First-principles data

## ScSbSeTe2 (R3m)
DFT-LDA results
remark: doubtful
electron effective mass m*: 0.97 m0

## HfZrGeSiO8 (I-4)
DFT (PBEsol) results
electron effective mass m*: 1.44 m0

## Cs2H2SeSO8 (Pc)
DFT (PBE) results
electron effective mass m*: 0.91 m0

## Al5GaN6 (C2/m)
DFT (PBEsol) results
electron effective mass m*: 0.44 m0

## GeSb2Se2Te2 (R3m)
DFT-LDA results
electron effective mass m*: 0.12 m0

## MoWSe4 (Pmma), ultrathin sheet, number of layers: 2
PBE+D3(BJ) results
electron effective mass m*: 0.69 m0

## Zr2La4SiO12 (R-3)
DFT (PBEsol) results
electron effective mass m*: 2.31 m0

## In2AlGaO6 (R3)
DFT-LDA results
electron effective mass m*: 0.24 m0

## Na3CsO2 (C2/m)
DFT (PBEsol) results
electron effective mass m*: 0.34 m0

## Al2Sc3N5 (C2/m)
DFT (PBE) results
electron effective mass m*: 0.32 m0

## GaIn5P6 (P31m)
DFT (PBE) results
electron effective mass m*: 0.05 m0

## Sn8Se5S3 (Cm)
r2SCAN meta-GGA results
electron effective mass m*: 0.21 m0

## YTaO4 (P21)
DFT (PBEsol) results
electron effective mass m*: 1.39 m0

## SiGe2S6 (C2)
DFT (PBEsol) results
electron effective mass m*: 0.52 m0

## AgIO3 (P63)
DFT (PBE) results
electron effective mass m*: 1.19 m0

## Pt3Sr2O8 (R-3m)
DFT (PBE) results
electron effective mass m*: 2.08 m0

## Bi4Sb2S9, ultrathin sheet
DFT (PBEsol) results
electron effective mass m*: 0.15 m0

## MgCdCl4 (C2/m), ultrathin sheet, number of layers: 3
PBE+D3(BJ) results
electron effective mass m*: 0.42 m0

## HfZrGeTiO8 (I-4)
r2SCAN meta-GGA results
remark: doubtful
electron effective mass m*: 6.81 m0

## Hg2CdZnS4 (P-42m)
optB88-vdW results
remark: doubtful: the gap is so narrow that the bands may be inverted
electron effective mass m*: 0.04 m0

## Sn3ZrSe2S6 (C2/m)
r²SCAN+D3(BJ) results
electron effective mass m*: 0.54 m0

## InTe (R3m), sheet, 2 layers
PBEsol+D3(BJ) results
electron effective mass m*: 0.12 m0

## Al4SbAs3 (P-43m)
WC results
electron effective mass m*: 0.12 m0

## Ba3B6SnGeO16 (P1)
DFT (PBEsol) results
electron effective mass m*: 0.76 m0